Simulation summary

At the hybrid DFT (HSE06) level, gallium-site gold in GaN (charge -1, spin 1/2, about C3v symmetry, nucleus: Ga with 4 N at 1.95 to 1.96 Å, 5.15 Å from the atom with the most spin) (remark: the isotropic part lacks core polarization) shows a Fermi contact term for ⁶⁹Ga of 20.0 MHz and a ⁶⁹Ga anisotropic hyperfine parameter b (A∥ = a + 2b) of 1.69 MHz.